Calculated properties

amorphous HfO2 with 6.7×10¹⁴ OH/cm², H2O adsorbed on a full inhibitor layer of 3-hexyne (bound by hexyne + H* → C6H11*; 2.5 per nm²), A = 1.19 nm² per cell
functional: transition-state theory on ωB97M-V//r²SCAN+rVV10
remark: r2SCAN+rVV10 missed its lab check on layers' densities and losses; one patch of a glass that a learned potential made
Arrhenius activation energy for molecular desorption (250 °C): 0.92 eV
log10 of the rate constant for non-dissociative desorption in s⁻¹ at 150 °C: 5.6
log10 of the rate constant for non-dissociative desorption in s⁻¹ at 250 °C: 7.7
log10 of the rate constant for non-dissociative desorption in s⁻¹ at 350 °C: 9.1
log10 of the rate constant for non-dissociative desorption in s⁻¹ at 450 °C: 10.1

clean (111) facet of Cu, HfCl4 adsorbed on a full inhibitor layer of diethyl sulfide (bound by Et2S → C4H9S* + ½ H2; 2.7 per nm²), A = 1.48 nm² per cell
functional: transition-state theory on optB88-vdW//r²SCAN+rVV10
remark: not checked against measurements; the inhibitors move aside, over an unknown barrier; with estimated vibrations
Arrhenius activation energy for molecular desorption (250 °C): 0.78 eV
log10 of the rate constant for non-dissociative desorption in s⁻¹ at 150 °C: 7.5
log10 of the rate constant for non-dissociative desorption in s⁻¹ at 250 °C: 9.3
log10 of the rate constant for non-dissociative desorption in s⁻¹ at 350 °C: 10.5

amorphous Al2O3 with 7.2×10¹⁴ OH/cm², ethanol adsorbed, A = 1.11 nm² per cell
functional: transition-state theory on HSE06-D3(BJ)//r²SCAN+rVV10
remark: not checked against measurements; one patch of a glass that a learned potential made; the slab has a lower form
Arrhenius activation energy for molecular desorption (250 °C): 0.96 eV
log10 of the rate constant for non-dissociative desorption in s⁻¹ at 150 °C: 5.7
log10 of the rate constant for non-dissociative desorption in s⁻¹ at 250 °C: 7.9
log10 of the rate constant for non-dissociative desorption in s⁻¹ at 350 °C: 9.4
log10 of the rate constant for non-dissociative desorption in s⁻¹ at 450 °C: 10.5

TiN(100) (clean surface), bis(ethylcyclopentadienyl)ruthenium adsorbed on a full inhibitor layer of 3-hexyne (bound by hexyne → C6H9* + ½ H2; 2.8 per nm²), less one molecule per cell,, A = 1.78 nm² per cell
functional: transition-state theory on r²SCAN+rVV10
remark: not checked against measurements; its electronic state is in doubt; with estimated vibrations
Arrhenius activation energy for molecular desorption (250 °C): 0.94 eV
log10 of the prefactor of molecular desorption in s⁻¹ at 250 °C: 18.2
log10 of the rate constant for non-dissociative desorption in s⁻¹ at 150 °C: 7.0
log10 of the rate constant for non-dissociative desorption in s⁻¹ at 250 °C: 9.2
log10 of the rate constant for non-dissociative desorption in s⁻¹ at 350 °C: 10.6

clean (0001) facet of Ru, bis(2,4-dimethylpentadienyl)ruthenium adsorbed on a full inhibitor layer of bis(dimethylamino)dimethylsilane (bound by SiMe2(NMe2)2 → SiC6H17N2* + ½ H2; 1.9 per nm²), less one molecule per cell,, A = 1.57 nm² per cell
functional: transition-state theory on r²SCAN+rVV10
remark: not checked against measurements; with estimated vibrations
Arrhenius activation energy for molecular desorption (250 °C): 1.10 eV
log10 of the prefactor of molecular desorption in s⁻¹ at 250 °C: 19.7
log10 of the rate constant for non-dissociative desorption in s⁻¹ at 150 °C: 6.5
log10 of the rate constant for non-dissociative desorption in s⁻¹ at 250 °C: 9.0
log10 of the rate constant for non-dissociative desorption in s⁻¹ at 350 °C: 10.7

clean (110) facet of W, dicarbonyl(cyclopentadienyl)(ethyl)ruthenium adsorbed, A = 1.13 nm² per cell
functional: transition-state theory on optB88-vdW//r²SCAN+rVV10
remark: not checked against measurements
Arrhenius activation energy for molecular desorption (250 °C): 3.68 eV
log10 of the rate constant for non-dissociative desorption in s⁻¹ at 150 °C: -22.9
log10 of the rate constant for non-dissociative desorption in s⁻¹ at 250 °C: -14.5
log10 of the rate constant for non-dissociative desorption in s⁻¹ at 350 °C: -8.8
log10 of the rate constant for non-dissociative desorption in s⁻¹ at 450 °C: -4.8

a-Si3N4 surface at coverages of 4.3 nm⁻² for F and 4.3 nm⁻² for NH, tricarbonyl(trimethylenemethane)ruthenium adsorbed, A = 1.16 nm² per cell
functional: transition-state theory on optB88-vdW//r²SCAN+rVV10
remark: not checked against measurements; one patch of a glass that a learned potential made; the slab has a lower form
Arrhenius activation energy for molecular desorption (250 °C): 0.70 eV
log10 of the rate constant for non-dissociative desorption in s⁻¹ at 150 °C: 8.7
log10 of the rate constant for non-dissociative desorption in s⁻¹ at 250 °C: 10.3
log10 of the rate constant for non-dissociative desorption in s⁻¹ at 350 °C: 11.4
log10 of the rate constant for non-dissociative desorption in s⁻¹ at 450 °C: 12.1

amorphous SiO2 with 4.1×10¹⁴ OH/cm², MoO2Cl2 adsorbed on a full inhibitor layer of (3-aminopropyl)triethoxysilane (bound by APTES + H* → SiC7H18NO2* + C2H6O; 1.4 per nm²), A = 1.45 nm² per cell
functional: transition-state theory on HSE06-D3(BJ)//r²SCAN+rVV10
remark: not checked against measurements; one patch of a glass that a learned potential made; the slab has a lower form; with estimated vibrations
Arrhenius activation energy for molecular desorption (400 °C): 1.01 eV
log10 of the rate constant for non-dissociative desorption in s⁻¹ at 250 °C: 8.6
log10 of the rate constant for non-dissociative desorption in s⁻¹ at 400 °C: 10.8
log10 of the rate constant for non-dissociative desorption in s⁻¹ at 550 °C: 12.2

amorphous TiO2 with 4.1×10¹⁴ OH/cm², tricarbonyl(cycloheptatriene)molybdenum adsorbed, A = 1.46 nm² per cell
functional: transition-state theory on ωB97M-V//r²SCAN+rVV10
remark: not checked against measurements; one patch of a glass that a learned potential made
Arrhenius activation energy for molecular desorption (250 °C): 0.98 eV
log10 of the rate constant for non-dissociative desorption in s⁻¹ at 150 °C: 6.7
log10 of the rate constant for non-dissociative desorption in s⁻¹ at 250 °C: 8.9
log10 of the rate constant for non-dissociative desorption in s⁻¹ at 350 °C: 10.4
log10 of the rate constant for non-dissociative desorption in s⁻¹ at 450 °C: 11.5